First-principles data

InGaZnO4 in the amorphous state, Ga atom (bonded to 4 O; to 5 O without the defect; 3.81 Å from the defect) at interstitial H (charge +1; as a hydroxyl; nearest metals Ga at 2.3 Å, Zn at 2.6 Å, In at 2.8 Å, In at 2.9 Å and In at 3.0 Å)
functional: r²SCAN
remark: not checked against measurements; a learned potential made the glass; includes a lasting rearrangement of the glass; without the cell's charged background, about 0.2 eV higher per unit of positive charge; with the core hole its sign may differ
Ga 1s BE shift (initial state only) vs. mean Ga BE of the defect-free film: 0.08 eV
initial-state Ga 1s core-level shift (CLS) from the same atom's binding energy in the pristine structure: 0.18 eV